{"compound": "bilayer of GaSe-type GaInS2 (S-Ga-In-S from the bottom) on SnSe2 in AbC CbbC stacking", "system": "site order bottom to top, uppercase = anion, coherently strained layers", "method": "optB86b-vdW", "remark": "not checked against measurements; sensitive to the choice of valence shells", "energy relative to AbC AccA stacking [meV per unit cell]": 72.50, "van der Waals gap (distance between facing atomic planes) [Å]": 3.723}